Calculated properties

Crystal; Symmetry; Case; Method; Remark; Formation energy [eV atom⁻¹]
Fe₂Ni₇Pd₃; Cmmm, No. 65; -; PET-OMat-S (machine-learned potential); -; -0.02
AgAl₂MgPd; P-1, No. 2; -; DFT-PBEsol; -; -0.39
Se₆Sn₂V; C2/m, No. 12; freestanding sheet, 1-layer slab; rev-vdW-DF2; -; -0.31
CaF₁₂Sb₂; P-1, No. 2; -; rVV10; -; -2.68
Cs₂LiSb; Cmcm, No. 63; -; revTPSS; -; -0.50
N₃Sc₂Y; Cmcm, No. 63; -; DFT-PBEsol; -; -1.83
As₂Rb₃; C2/c, No. 15; -; N12; doubtful: it includes the strain energy of another functional's geometry; -0.20
MoCr4; I4/m; -; DFT (LDA); doubtful: it includes the strain energy of another functional's geometry; 0.10